DFT results

Formula & Symmetry & Case & Theory & Remark & Result \\
\hline
Ba4AsP & P4/mmm & (101) surface, 17.6 Å film & HSE06 & - & DOS near EF (about ±0.2 eV) 0.465 states/eV per atom \\
Mo2NbTa & P4/mmm & - & r²SCAN & - & DOS near EF (about ±0.2 eV) 0.595 states/eV per atom; mean Fermi speed 7.358 10⁵ m/s \\
(110)-oriented Al2CuRu surface & Fm-3m & 4.2 Å slab & GGA-PBEsol & - & DOS near EF (about ±0.2 eV) 0.539 states/eV per atom \\
AuIrTi & - & (100)-oriented film, about 13 Å thick, orientation given in the ordered crystal's axes, with platinum in place of the outermost gold & GGA-PBEsol & doubtful & DOS near EF (about ±0.2 eV) 0.810 states/eV per atom \\
Ga4BP4Sb & R3m & - & r2SCAN+D4 & - & DOS near EF (about ±0.2 eV) 0.092 states/eV per atom \\
(110)-oriented AlCo2Si surface & P4/mmm & 3.8 Å slab & LDA & - & DOS near EF (about ±0.2 eV) 1.095 states/eV per atom; spin polarization near EF -31.54 %; maximum atom-resolved spin moment 0.478 μB \\
PdRhTi4 & P4/mmm & - & r2SCAN+D3(BJ)-ATM & - & DOS near EF (about ±0.2 eV) 0.617 states/eV per atom \\
(110)-oriented NiPt2Y3 surface & P4/mmm & 12.1 Å slab & HSE06 & - & DOS near EF (about ±0.2 eV) 0.477 states/eV per atom \\
(110)-oriented RhTa4 surface & I4/m & 5.0 Å slab & r²SCAN & - & DOS near EF (about ±0.2 eV) 1.441 states/eV per atom \\
rubidium superoxide & C2/c & - & r2SCAN+D3(BJ) & - & DOS near EF (about ±0.2 eV) 1.647 states/eV per atom \\
(11-20)-oriented PdCo6 surface & R-3m & 6.3 Å slab & GGA-PBEsol & - & DOS near EF (about ±0.2 eV) 1.123 states/eV per atom; spin polarization near EF -73.47 %; maximum atom-resolved spin moment 1.946 μB \\
Zr3RuRh2 & P-3m1 & - & r²SCAN & - & DOS near EF (about ±0.2 eV) 0.848 states/eV per atom \\